Calculated properties

In the lab, HfO2 (monoclinic, P21/c) shows a band gap of 5.7 eV. In the lab, HfO2 (phase not stated) shows a smallest direct gap of 5.9 eV. hybrid DFT (HSE06) predicts that orthorhombic-I HfO2 (space group Pbca) has a computed smallest valence-to-conduction band separation at the same k-point of 6.13 eV, a computed energy gap including spin-orbit interaction of 5.96 eV and a computed E_g^dir (with SOC) of 6.12 eV.
hybrid DFT (HSE06) predicts that Rb2Hg3Se4 (space group Ibam) has a computed smallest valence-to-conduction band separation at the same k-point of 2.20 eV, a computed energy gap including spin-orbit interaction of 2.08 eV and a computed E_g^dir (with SOC) of 2.12 eV.
r2SCAN+rVV10 gives C4H4CuN4O6 (space group Pmna) a computed smallest valence-to-conduction band separation at the same k-point of 1.72 eV.
hybrid DFT (HSE06) gives KSbBrF3 (space group P-1) a computed smallest valence-to-conduction band separation at the same k-point of 4.87 eV, a computed energy gap including spin-orbit interaction of 4.61 eV and a computed E_g^dir (with SOC) of 4.77 eV.
GW (G0W0 from r2SCAN) gives quartz-type GaAsO4 a computed smallest valence-to-conduction band separation at the same k-point of 6.75 eV, a QP weight at the VBM of 0.78, a Z factor at the conduction band edge of 0.84, a computed energy gap including spin-orbit interaction of 6.64 eV and a computed E_g^dir (with SOC) of 6.75 eV.
hybrid DFT (HSE06) predicts that C12H14N2O (space group P2_1) has a computed smallest valence-to-conduction band separation at the same k-point of 5.23 eV and a computed energy gap including spin-orbit interaction of 5.18 eV.
hybrid DFT (HSE06) gives La2MgN2I2 (space group I4/mmm) a computed smallest valence-to-conduction band separation at the same k-point of 1.90 eV, a computed energy gap including spin-orbit interaction of 1.34 eV and a computed E_g^dir (with SOC) of 1.86 eV.
hybrid DFT (HSE06) gives K2GeOS2 (space group C2/m) a computed smallest valence-to-conduction band separation at the same k-point of 4.26 eV and a computed energy gap including spin-orbit interaction of 4.13 eV.